| Compound | Space group | System | Method | Remark | Formation energy [eV] |
|---|---|---|---|---|---|
| WMo3 | Pm-3n | neutral Mo vacancy, 32-atom cell, W-rich | PET-MAD-S 1.6 (machine-learned potential) | - | 3.56 |
| Zr$_2$Ti$_3$N$_5$ | Immm | neutral vacancy on the Ti sublattice ($\mathrm{V_{Ti}}$) (site 1 of 2), relative to the pure elements, supercell of 50 atoms | HSE06 | doubtful: it includes the strain energy of another functional's geometry | 2.23 |